Simulation summary

HSE predicts that monoclinic C7H14O6 [C2] has a computed smallest direct gap of 6.65 eV and a computed band gap in the presence of spin-orbit coupling of 6.63 eV.